compound & symmetry & case & method & mean outward shift of the defect site's first shell of neighbours [Å] & largest shift of a host atom [Å] \\
\hline
Sn$_4$S$_6$SeTe & Cm, No. 8 & neutral vacancy on the sulfur sublattice (site 4 of 4), 24 atoms/cell & HSE06 & 0.078 & 0.648 \\
ZrFe & Pm-3m & neutral Fe-on-Zr antisite, 32-atom cell & r2SCAN & -0.083 & 0.083 \\
TaPd2Cu & I4/mmm & neutral Pd vacancy, 32-atom cell & r2SCAN & -0.041 & 0.056 \\
Ga$_3$Fe$_4$V & I4/mmm, No. 139 & neutral antisite gallium on the iron sublattice, 32 atoms/cell & PBEsol & 0.101 & 0.116 \\
Ni$_8$Pt$_3$Mn & P2/m, No. 10 & neutral vacancy on the nickel sublattice (site 5 of 5), 24 atoms/cell & r2SCAN & -0.010 & 0.105 \\
YMn2Ge2 & I4/mmm & neutral Ge vacancy, 25-atom cell & r2SCAN & -0.118 & 0.291 \\
AlAgCoTi & P4mm, No. 99 & neutral vacancy on the silver sublattice, 32 atoms/cell & r2SCAN & -0.013 & 0.047 \\
CuAg$_4$ & C2/m, No. 12 & neutral vacancy on the silver sublattice, 30 atoms/cell & r2SCAN & -0.037 & 0.154 \\